[r²SCAN+SOC] Y2FeC (space group Immm), spins alternating (001) planes: magnetic moment per atom = 0.00 μB/atom